r²SCAN+rVV10 run on clean AlAs(001) c(4×4)β, reaction Sb2(g) → Sb2* (adsorption of a growth species), simulation cell of area 1.28 nm² (remark: a bond of the slab itself opens; includes a rearrangement of the surface; its k-points omit Γ, so the gap may be too wide) finished: calculated HOMO–LUMO gap of the slab with the molecule adsorbed = 1.07 eV
HSE06 hybrid DFT run on HfZrO4 (Pc), F on O's site next to La on Zr's site, polar orthorhombic phase, Hf and Zr in alternate (001) planes, charge -1, spin 1/2, on the O site with 1 Hf and 2 Zr at a mean 2.11 Å, about C1 symmetry, nucleus: F with 1 Zr at 2.17 Å, 1 Hf at 2.18 Å and 1 La at 2.45 Å, part of the defect, 2.17 Å from the atom with the most spin (remark: this charge is never the stable one; in a test radical the isotropic part was over 25% off the all-electron value) finished: ¹⁹F principal hyperfine coupling constant (smallest in magnitude) = -15.7 MHz, middle-magnitude ¹⁹F HFC tensor principal component = 16.5 MHz, largest-magnitude principal value of the ¹⁹F hyperfine tensor = -16.7 MHz, core contribution to the ¹⁹F Fermi-contact hyperfine coupling = -3.48 MHz
r2SCAN meta-GGA run on amorphous multicomponent oxide with In, Ga and Zn cations in a mole ratio of 3:2:1, O atom (neighbours In at 2.07 Å (which has 6 O), In at 2.16 Å (6 O), In at 2.18 Å (6 O); 2.43 Å from the defect) at an O vacancy holding one H (charge -1; as H on metal; the missing O was bonded to 2 In and 1 Ga; nearest metals Ga at 1.7 Å, In at 1.8 Å, In at 2.2 Å, Ga at 3.1 Å and Ga at 3.4 Å) (remark: not checked against measurements; a learned potential made the glass; it may ionize in a larger cell; metals trap two of the electrons, and in HSE06 such forms are almost never as stable as charge +1; without the cell's charged background, about 0.2 eV higher per unit of positive charge; with the core hole its sign may differ) finished: initial-state chemical shift of the O 1s binding energy from its mean in the defect-free film = -0.66 eV, initial-state chemical shift of the O 1s XPS binding energy from the same atom's defect-free value = -0.64 eV
optB88-vdW//rev-vdW-DF2 run on Ni(CH2CHCH2)Cp adsorbed on Ni/Si-terminated NiSi(111) precovered with 4.3 I per nm², A = 1.16 nm² (remark: the same calculation in rev-vdW-DF2 missed its lab check on clean surfaces) finished: formation energy w.r.t. Ni(CH2CHCH2)(C5H5)(g) = -1.03 eV
PBEsol ΔSCF on r²SCAN+rVV10 geometries run on clean Ta(110), surface Ta atom (bonded to 10 Ta, and to N of the adsorbate; level with the adsorbate-free surface's top heavy atom; one of 2 alike) beside reacted NO (split into N (on Ta) and O (on Ta)), 0.81 nm⁻² coverage (remark: other products may be lower) finished: BE(Ta 4f7/2) relative to the Fermi edge with single-line experimental calibration = 22.22 eV, tantalum 4f7/2 core-electron binding energy shift (ΔCEBE) from the same level in the substrate = 0.65 eV
harmonic transition-state theory on r²SCAN+rVV10//rev-vdW-DF2 run on reaction Ru(CH2CHCHCH2)(PhEt)* → Ru(CH2CHCHCH2)* + PhEt* on Ru(10-15) precovered with 11.8 H per nm², 1.69 nm² cell, PhEt: ethylbenzene (remark: the same calculation in rev-vdW-DF2 missed its lab check on clean surfaces' barriers; an adsorbate's ring lies on the surface, and has nearly left its metal; may be too fast, as any rise to the separated fragments isn't counted) finished: log10 kf(200 °C) in s⁻¹ = 11.0, log10 kf(300 °C) in s⁻¹ = 11.4, log10 kf(400 °C) in s⁻¹ = 11.7
r2SCAN meta-GGA run on an interstitial O2 molecule in amorphous In-Ga-Zn oxide (In:Ga:Zn = 2:1:3) (remark: a learned potential made the glass; not checked against measurements, and a related check on crystals missed) finished: σ[ε(0/-2)] across void-adjacent sites = 0.21 eV, σ[ε(0/-1)] across void-adjacent sites = 0.23 eV, σ[ε(-1/-2)] across void-adjacent sites = 0.28 eV
r²SCAN ΔSCF on r²SCAN+rVV10 geometries run on clean (001) face of TiSi2 in the C54 structure, C atom (bonded to H, N and 2 C; one of 2 alike) of intact adsorbed SiH3(NiPr2), 0.64 nm⁻² coverage (remark: its lab check passed, but had no case like this; the thin slab distorts; the surface is metastable, as it has a lower form; a bond of the surface opens; the hole is probably overscreened in this small cell; a charge-transfer final state, so the main line may lie higher) finished: BE(C 1s) relative to the Fermi edge with single-line experimental calibration = 286.15 eV
RPBE//r²SCAN+rVV10 run on otherwise bare GaAs(110) surface under −1.5% biaxial strain, reaction CH3* + H* → CH4(g) (recombinative desorption) at two bonded surface atoms (Ga-CH3 and As-H), surface supercell of 1.31 nm² (remark: r2SCAN+rVV10 missed its lab check on barriers; a higher saddle may lie on the way) finished: barrier height = 1.46 eV, barrier for the back reaction of the adsorbed products = 2.05 eV
DD-RSH-CAM run on MgZnSe2 (P-4m2), Hf on Zn's site, an ordered alloy finished: maximum stable charge state, q_max = 2 e, lowest stable charge state = -1 e
DFT (PBEsol) run on SiC (F-43m), biaxial tension, εxx = εyy, σzz = 0, z ⊥ (100) finished: mean in-plane Cauchy stress at a biaxial strain of 0.8% = 3.36 GPa, mean in-plane Cauchy stress at a biaxial strain of 2% = 8.05 GPa, mean in-plane Cauchy stress at a biaxial strain of 4% = 15.0 GPa, mean in-plane Cauchy stress at a biaxial strain of 6% = 21.2 GPa, mean in-plane Cauchy stress at a biaxial strain of 8% = 26.6 GPa, mean in-plane Cauchy stress at a biaxial strain of 10% = 31.4 GPa
HSE06 at r²SCAN's lattice run on monoclinic ZrO2 (P2_1/c), N_{O}–C_{O} center, q = +2, 3-coordinate O site, point group C1 finished: d(C–N) at the defect = 1.226 angstrom
r2SCAN meta-GGA run on P at the W(001)/TiN(001) coincidence interface, 0.80 nm² of interface per solute atom, surface cell ratio 8:9, relative rotation 45°, residual TiN strain -0.2% / -0.2% (remark: not checked against measurements; an idealized interface, with no sites tried inside the TiN) finished: ΔE_seg (free surface) for a solute moving from a bulk W substitutional site onto the TiN fracture surface, negative if bound = -1.50 eV
binary-encounter-Bethe (BEB) theory on Hartree-Fock orbitals with an ωB97M-V threshold run on gaseous GeCl(NMe2)2, name: chlorobis(dimethylamido)germanium (remark: this method missed its lab check; its ionization threshold is unsure) finished: peak electron-impact TICS = 21.4 Å²
HSE06 hybrid DFT run on O-vacancy defect with NH added, near the a-HfO2/a-InGaZn4O7 heterointerface, 0.2 Å into the a-HfO2 from interface 1 (remark: one site in one model; the passivant doesn't stay bonded at the defect; the defect moves or rebonds away from this site; this method missed its lab check) finished: A_iso(14N) of the atom with the highest spin population, q = +4 = 22.5 MHz
r²SCAN ΔSCF run on Ga-Zn-O in the amorphous phase (Ga:Zn at. ratio 1:1), O atom (neighbours Ga at 1.80 Å (which has 4 O), Zn at 1.91 Å (4 O), Zn at 1.95 Å (5 O)), no defects, quench #6 (remark: not checked against measurements; a learned potential made the glass) finished: O 1s core-level binding energy shift relative to the O average in the defect-free film = -0.49 eV
r2SCAN meta-GGA run on amorphous multicomponent oxide with In, Ga and Zn cations in a mole ratio of 5:1:6, O atom (neighbours In at 2.09 Å (which has 5 O), Zn at 2.15 Å (4 O), Zn at 2.16 Å (5 O), In at 2.26 Å (6 O)), no defects, quench #5 (remark: not checked against measurements; a learned potential made the glass) finished: initial-state chemical shift of the O 1s binding energy from its mean in the defect-free film = 0.27 eV
r2SCAN meta-GGA run on Si3Ge (P-4m2) with Ga on 0.521% of the Si sites (1.9×10²⁰ cm⁻³), ordered alloy, periodic array of neutral dopants, site beside 2 Si and 2 Ge, at the undoped r2SCAN lattice, site symmetry mm2, no spin-orbit coupling (remark: the same calculation in HSE06 missed its lab check; another form is close in energy, and other methods may prefer it) finished: calculated dopant-induced band-gap change ΔEg between host-derived band edges = -0.032 eV
BEEF-vdW on rev-vdW-DF2 geometries run on clean Ag(111), ordered monolayer of the alkyne C14H26 (R-C≡CH → RCC* + ½ H2, R = dodecyl), coverage 5.56 molecules nm⁻², 2 per surface cell (remark: this kind of calculation missed its lab check; such changes were mostly too negative) finished: work-function modification Δϕ due to the coating = -1.47 eV
rev-vdW-DF2 run on uncovered (0001) surface of the hexagonal phase of La2O3, ordered monolayer of the carboxylic acid C5H10O2 (R-COOH → RCOO* + H*, R = butyl, H* on a surface anion), coverage 4.99 molecules nm⁻², 2 per surface cell (remark: this kind of calculation missed its lab check; such tilts were far too large; includes a rearrangement of the surface) finished: mean chain tilt from the substrate normal = 35 deg
B2GP-PLYP-D3(BJ)//ωB97X-D3(BJ) run on gas-phase ion-pair formation e⁻ + YCl2(OtBu) → YCl2⁻ + OtBu⁺ (rearranged) + e⁻ (remark: not checked against measurements) finished: reaction threshold energy from thermochemistry at 0 K = 9.50 eV
HSE06 on r²SCAN geometries run on In-Zn-O in the amorphous phase (In:Zn at. ratio 1:2), O atom (bonded to 1 In and 3 Zn; 3.58 Å from the defect) at an O vacancy (charge 0; the missing O was bonded to 2 In and 2 Zn; nearest metals In at 1.7 Å, Zn at 2.1 Å, Zn at 2.4 Å, In at 2.6 Å and Zn at 3.2 Å) (remark: such values missed their lab check; a learned potential made the glass; it may ionize in a larger cell) finished: C_Q(¹⁷O) = -2.28 MHz
r²SCAN+rVV10//rev-vdW-DF2 run on reaction Ru(dmbd)(CO)3* → Ru(CO)3* + dmbd* on Al-terminated RuAl(100) precovered with 22.3 Ru per nm², 1.61 nm² cell, dmbd: 2,3-dimethylbutadiene (remark: the same calculation in rev-vdW-DF2 missed its lab check on clean surfaces' barriers; the surface itself rearranges; may include the slab's own magnetism; the layer rearranges into a higher form than its reference, and a lower one may exist; the search may have missed a lower arrangement of the layer; no saddle was found on the path) finished: maximum energy along the proposed reaction path, relative to the gas-phase reactant = -5.29 eV
r2SCAN meta-GGA run on Cu (Fm-3m), ordered substitutional alloy with Ag occupying 1/16 of the Cu sites, neutral Cu15Ag cell with Im-3m symmetry, [110] tension, lateral contraction and shears free to relax finished: d(Cu–Cu) (most elongated Cu–Cu bond, tensile strain ε = 0%) = 2.508 angstrom, d(Cu–Cu) (most elongated Cu–Cu bond, tensile strain ε = 1%) = 2.537 angstrom, d(Cu–Cu) (most elongated Cu–Cu bond, tensile strain ε = 2.5%) = 2.582 angstrom, d(Cu–Cu) (most elongated Cu–Cu bond, tensile strain ε = 5%) = 2.659 angstrom, d(Cu–Cu) (most elongated Cu–Cu bond, tensile strain ε = 6.2%) = 2.702 angstrom, d(Cu–Cu) (most elongated Cu–Cu bond, tensile strain ε = 7.5%) = 2.743 angstrom